| Formula | Symmetry | Case | Method | Remark | Result |
|---|---|---|---|---|---|
| hafnium(IV) oxide | Pca21, orthorhombic | strontium–carbon complex (Sr_Hf–C_O), in its lowest form at each charge | hybrid DFT (HSE06) | the supercell may bias an open shell's anisotropy; a charge isn't stable at this strain; not checked against measurements | transition level above the valence band top at a hydrostatic volume change of +1.5% (0/-1) 3.339 eV; transition level above the valence band top at +2% biaxial strain in the (001) plane (0/-1) 3.262 eV; transition level above the valence band top at +1% strain under uniaxial stress along [100] (0/-1) 3.353 eV |
| BN | F-43m | C on N's site next to Si on B's site, in its lowest form at each charge | hybrid DFT (HSE06) | a charge isn't stable at this strain; not checked against measurements | transition level above the valence band top at a hydrostatic volume change of +1.5% (+1/0) -0.007 eV; transition level above the valence band top at -2% biaxial strain in the (001) plane in the most favourable orientation (+1/0) -0.032 eV; transition level above the valence band top at +2% biaxial strain in the (001) plane in the most favourable orientation (+1/0) -0.135 eV; transition level above the valence band top at -1% strain under uniaxial stress along [110] in the most favourable orientation (+1/0) -0.015 eV; transition level above the valence band top at +1% strain under uniaxial stress along [110] in the most favourable orientation (+1/0) -0.031 eV |